First-principles data

Within DFT-PBEsol, Po3 Se1 (Im-3m) (remark: doubtful) is found to have a mixing energy relative to Po and Se in the Pm-3m structure of 31.72 meV per atom.
Within r²SCAN+SOC, PoSe3 (Im-3m) (remark: doubtful: it includes the strain energy of another functional's geometry) is found to have a mixing energy relative to Po and Se in the Pm-3m structure of -25.28 meV per atom.